Computed values

crystal & symmetry & functional & result \\
\hline
Cs₃Ag₂Br₆ & I4/mmm & r2SCAN+rVV10 & electric field gradient (EFG) Vzz at silver nuclei -6.08 ×10²¹ V/m²; η of the EFG at Ag 0.00 \\
CaTa₄S₈ & P6₃/mmc & r2SCAN & electric field gradient (EFG) Vzz at calcium nuclei -2.85 ×10²¹ V/m²; η of the EFG at Ca 0.00; absolute value of the nuclear quadrupole coupling constant of calcium 2.81 MHz; position of the highest-frequency peak in the calcium NQR spectrum 0.603 MHz \\
Sc5Sb4S & I4/mmm & r2SCAN & electric field gradient (EFG) Vzz at sulfur nuclei -3.06 ×10²¹ V/m²; η of the EFG at S 0.00; absolute value of the nuclear quadrupole coupling constant of sulfur 5.14 MHz; position of the highest-frequency peak in the sulfur NQR spectrum 2.57 MHz \\
BaSrAsBr & R3m & r2SCAN+rVV10 & electric field gradient (EFG) Vzz at barium nuclei 3.19 ×10²¹ V/m²; η of the EFG at Ba 0.00; absolute value of the nuclear quadrupole coupling constant of barium 18.2 MHz; position of the highest-frequency peak in the barium NQR spectrum 9.09 MHz; electric field gradient (EFG) Vzz at strontium nuclei 4.11 ×10²¹ V/m²; η of the EFG at Sr 0.00 \\
Tl₂NiAsF₆ & P-1 & r2SCAN+U & electric field gradient (EFG) Vzz at arsenic nuclei -42.9 ×10²¹ V/m²; η of the EFG at As 0.01; absolute value of the nuclear quadrupole coupling constant of arsenic 323 MHz; position of the highest-frequency peak in the arsenic NQR spectrum 161 MHz \\
CaZnInBr₅ & C2/c & r2SCAN+rVV10 & electric field gradient (EFG) Vzz at calcium nuclei -2.32 ×10²¹ V/m²; η of the EFG at Ca 0.12; absolute value of the nuclear quadrupole coupling constant of calcium 2.28 MHz; position of the highest-frequency peak in the calcium NQR spectrum 0.489 MHz; electric field gradient (EFG) Vzz at zinc nuclei -1.29 ×10²¹ V/m²; η of the EFG at Zn 0.24 \\
TiNi₁₅Ge₄ & P4/mmm & r2SCAN & electric field gradient (EFG) Vzz at titanium nuclei 1.05 ×10²¹ V/m²; η of the EFG at Ti 0.00; absolute value of the nuclear quadrupole coupling constant of titanium 6.29 MHz; position of the highest-frequency peak in the titanium NQR spectrum 1.35 MHz \\
AgGaTeS & Cc & r2SCAN+rVV10 & electric field gradient (EFG) Vzz at silver nuclei 5.50 ×10²¹ V/m²; η of the EFG at Ag 0.47; electric field gradient (EFG) Vzz at gallium nuclei -0.66 ×10²¹ V/m²; η of the EFG at Ga 0.28; absolute value of the nuclear quadrupole coupling constant of gallium 2.71 MHz; position of the highest-frequency peak in the gallium NQR spectrum 1.37 MHz \\
Cs₄H₂BrF & Imma & r2SCAN+rVV10 & electric field gradient (EFG) Vzz at bromine nuclei -0.98 ×10²¹ V/m²; η of the EFG at Br 0.54; absolute value of the nuclear quadrupole coupling constant of bromine 7.29 MHz; position of the highest-frequency peak in the bromine NQR spectrum 3.82 MHz; electric field gradient (EFG) Vzz at fluorine nuclei -0.37 ×10²¹ V/m²; η of the EFG at F 0.83 \\
Li₈Zn₂Ge₃ & R-3c & r2SCAN & electric field gradient (EFG) Vzz at zinc nuclei 9.34 ×10²¹ V/m²; η of the EFG at Zn 0.00; absolute value of the nuclear quadrupole coupling constant of zinc 27.6 MHz; position of the highest-frequency peak in the zinc NQR spectrum 8.27 MHz; electric field gradient (EFG) Vzz at germanium nuclei 4.95 ×10²¹ V/m²; η of the EFG at Ge 0.59 \\
C10H16N6O4S & P-1 & r2SCAN+rVV10 & electric field gradient (EFG) Vzz at sulfur nuclei -1.81 ×10²¹ V/m²; η of the EFG at S 0.19; absolute value of the nuclear quadrupole coupling constant of sulfur 3.04 MHz; position of the highest-frequency peak in the sulfur NQR spectrum 1.53 MHz \\
PdPt₄Zn₂ & R-3m & r2SCAN & electric field gradient (EFG) Vzz at palladium nuclei -2.61 ×10²¹ V/m²; η of the EFG at Pd 0.00; absolute value of the nuclear quadrupole coupling constant of palladium 41.7 MHz; position of the highest-frequency peak in the palladium NQR spectrum 12.5 MHz; electric field gradient (EFG) Vzz at zinc nuclei -7.33 ×10²¹ V/m²; η of the EFG at Zn 0.00 \\
Ag₃MnF₈ & R-3 & r2SCAN+U & electric field gradient (EFG) Vzz at silver nuclei -2.53 ×10²¹ V/m²; η of the EFG at Ag 0.33; electric field gradient (EFG) Vzz at manganese nuclei 0.37 ×10²¹ V/m²; η of the EFG at Mn 0.00; absolute value of the nuclear quadrupole coupling constant of manganese 2.98 MHz; position of the highest-frequency peak in the manganese NQR spectrum 0.893 MHz \\
BaSr₃Co₄O₁₂ & P1 & r2SCAN+U & electric field gradient (EFG) Vzz at barium nuclei 12.0 ×10²¹ V/m²; η of the EFG at Ba 0.10; absolute value of the nuclear quadrupole coupling constant of barium 68.6 MHz; position of the highest-frequency peak in the barium NQR spectrum 34.3 MHz \\
BaMg₄Ag₂Au & R-3m & r2SCAN & electric field gradient (EFG) Vzz at barium nuclei -5.27 ×10²¹ V/m²; η of the EFG at Ba 0.00; absolute value of the nuclear quadrupole coupling constant of barium 30.1 MHz; position of the highest-frequency peak in the barium NQR spectrum 15.0 MHz; η of the EFG at Ag 0.00 \\
Ba₂Mg₆PdZn & Fm-3m & r2SCAN & electric field gradient (EFG) Vzz at zinc nuclei 0.00 ×10²¹ V/m² \\